compound & space group & system & functional & remark & result \\
\hline
bixbyite In2O3 & Ia-3 & interstitial H next to interstitial O, net spin 1 μB at charge 0 and 0 μB at charge -1 & HSE06 + one-dimensional multiphonon theory & one charge is never the lowest (negative U); the host also self-traps holes; from an extrapolated curve; near or past the s-wave limit, so it only shows fast capture; such values missed their lab check badly, and real capture can be far faster & direct multiphonon hole capture cross-section at room temperature, charge state -1 6e-14 cm²; direct multiphonon hole capture cross-section at 150 K, charge state -1 6.1e-14 cm²; direct multiphonon hole capture cross-section at 450 K, charge state -1 6.5e-14 cm²; hole capture coefficient C$_p$ at room temperature by direct multiphonon capture, initial charge state -1 3.1e-07 cm³/s; thermal activation energy of σ$_p$ near 300 K, hole capture by the defect in charge state -1 0.01 eV \\
hexagonal GaN & - & nearest-neighbor Zn$_{Ga}$–V$_{N}$ pair, net spin 0 μB at charge +2 and 1 μB at charge +1 & r²SCAN + one-dimensional multiphonon theory with HSE06 coupling & one charge is never the lowest (negative U); such values missed their lab check badly, and real capture can be far faster & direct multiphonon hole capture cross-section at room temperature, charge state +1 4.5e-19 cm² \\
2H-AlN & - & nearest-neighbor Ca$_{Al}$–H$_{i}$ pair, net spin 1 μB at charge -1 and 0 μB at charge -2 & DD-r²SCAN + one-dimensional multiphonon theory with HSE06 coupling & one charge is never the lowest (negative U); the pair isn't bound at some charges; such values missed their lab check badly, and real capture can be far faster & electron trapping cross-section at room temperature, direct multiphonon mechanism, trap charge -1 before capture 1.6e-21 cm² \\
4H-SiC & P6$_3$mc & substitutional vanadium on the silicon site paired with a carbon-site vacancy, on the hexagonal site of C and the hexagonal site of Si, net spin 1 μB at charge 0 and 0 μB at charge -1 & DD-r²SCAN + one-dimensional multiphonon theory with HSE06 coupling & the spin is unsure; a lower electronic state was found; the carrier changes its orbital on the way; from an extrapolated curve; other routes probably dominate; such values missed their lab check badly, and real capture can be far faster & direct multiphonon hole capture cross-section at room temperature, charge state -1 1.1e-19 cm² \\